DFT results

Calculations on YSc3Cu2 in Pmc21 with DFT-r2SCAN yield a resistivity times mean free path along worst axis of 46.8 ×10⁻¹⁶ Ω m² and a spin polarisation of current of 1 %.
Calculations on tetragonal MnRhSnO6 in P4_2nm, no. 102 with r2SCAN+U yield a magnetisation of 0.24 T.
With DFT-HSE06, we obtain for rhombohedral Sr4CrRe2O12 in R-3m, no. 166 a theoretical band gap of 0.00 eV.
With DFT-r2SCAN, we obtain for monoclinic KBa2PuO6 in P2_1/c, no. 14 a sizes of spin moments (with spin-orbit coupling, Pu) of 1.07 μB and a net spin moment (with spin-orbit coupling) of 0.97 μB per formula unit.
With DFT-r2SCAN, we obtain for cubic ZrCoZnAl in F-43m, no. 216 a colour CIELAB (L*) of 76, a colour CIELAB (a*) of 0.00, a colour CIELAB (b*) of 2 and a colour CIELAB (C*) of 2.
Calculations on hexagonal Cs2KBi in P6_3/mmc, no. 194 with r2SCAN+rVV10 shifted to the HSE06 gap yield a refractive index at 589 nm (across c) of 0.91 and a refractive index at 589 nm (along c) of 2.46.
With r2SCAN+rVV10, we obtain for orthorhombic BaAg2GaSe4 in I222, no. 23 (remark: metallic, and in good metals electrons carry most of the heat) a bulk over shear modulus of 2.46, a longitudinal sound speed of 3.53 km/s, a transverse sound speed of 1.81 km/s, a mean sound speed of 2.03 km/s, a Debye temperature of 206 K and a minimum lattice thermal conductivity of 0.46 W/(m K).
Calculations on Mg14FeSn in Amm2 with DFT-r2SCAN yield a magnetic moment of 0.00 μB/atom.
Calculations on CsAcSnS3 in P21/m with DFT-r2SCAN yield a r2SCAN gap without the coupling of 1.36 eV.
Calculations on orthorhombic ZrNiSi in Pnma, no. 62 with DFT-r2SCAN yield a formation energy of -0.94 eV/atom.
With r2SCAN+rVV10 shifted to the HSE06 gap, we obtain for tetragonal Ca2PbSnTe4 in P4/mmm, no. 123 a theoretical onset above band gap of 0.16 eV, an onset of direct absorption at 10 per μm of 1.31 eV, a direct absorption at 589 nm of 70 per μm and an efficiency of an ideal solar cell 0.5 μm thick by direct absorption of 22.5 %.
With r2SCAN+rVV10, we obtain for La2ScAs2 in P4/mbm a mean Bader charge (La) of 1.34 e, a mean Bader charge (Sc) of 0.86 e and a mean Bader charge (As) of -1.77 e.